InGaZnO4 in the amorphous phase, O atom (neighbours Ga at 1.90 Å (which has 4 O), Zn at 2.14 Å (4 O), In at 2.18 Å (4 O), Zn at 2.22 Å (4 O); 2.51 Å from the defect) at an O vacancy (charge +2; the missing O was bonded to 1 Ga and 3 Zn; nearest metals Zn at 2.1 Å, Zn at 2.1 Å, Ga at 2.1 Å, Zn at 2.3 Å and Ga at 3.1 Å) by r2SCAN with half a core hole (remark: such values missed their lab check; a learned potential made the glass) -> O K-edge onset energy relative to that of the same atom in the defect-free cell 0.03 eV, O K-edge XANES centroid shift (same atom, with defect minus without) -0.49 eV